Computed values

r2SCAN+rVV10 gives Sb₂Se₂S (R3̄m) a bulk modulus of 36 GPa.
r2SCAN+rVV10 predicts that Cs₁₀MnGa₉O₂₄H₄ (P1) has a bulk modulus of 39 GPa.
r2SCAN+U predicts that Sc₄FeMn₃Cu₄Lu₄O₂₀ (P1) has a bulk modulus of 158 GPa.
r2SCAN gives Sn₂Nb₂Zr₃Si (I4/m) a bulk modulus of 134 GPa.